DFT results

- W3Mo3Al2 (space group R32): EAM (force field) G_Hill 111.6 GPa, modulus of elasticity (Hill average) 293.9 GPa, elastic stiffness coefficient c11 409.3 GPa, elastic stiffness coefficient c12 188.0 GPa, elastic stiffness coefficient c13 206.1 GPa, elastic stiffness coefficient c33 389.6 GPa
- orthorhombic Al5AsSe4 (space group Immm): PET-OMAD-S (machine-learned potential) G_Hill 32.56 GPa, modulus of elasticity (Hill average) 83.70 GPa, νH 0.285, longitudinal sound velocity vl (polycrystalline) 4.876 km s⁻¹, transverse sound velocity vt of the polycrystalline aggregate 2.672 km s⁻¹, θD from the mean sound velocity 331.6 K
- tetragonal Cd2HgSeTe2 (space group I-4m2): r²SCAN G_Hill 14.28 GPa, modulus of elasticity (Hill average) 38.65 GPa, elastic stiffness coefficient c11 68.10 GPa, elastic stiffness coefficient c12 26.46 GPa, elastic stiffness coefficient c13 38.30 GPa, elastic stiffness coefficient c33 53.57 GPa
- Rh5Zn4Si (space group P4/mmm): SevenNet-0 (machine-learned potential) G_Hill 55.61 GPa, modulus of elasticity (Hill average) 152.2 GPa, elastic stiffness coefficient c11 279.2 GPa, elastic stiffness coefficient c12 173.8 GPa, elastic stiffness coefficient c13 165.6 GPa, elastic stiffness coefficient c33 206.7 GPa